DFT results

F (interstitial) at the commensurate heterointerface of B20-type CoSi(001) and Ru(0001), one solute atom per 0.96 nm², matched at 5:15 surface cells, rotated by 11.6°, Ru strained by 2.5% and -1.4%
functional: DFT-PBEsol
remark: not checked against measurements; an idealized interface, with no sites tried inside the Ru; the interface was relaxed in a higher electronic state
E_seg,min (bulk interstitial reference in CoSi, negative = bound): -2.45 eV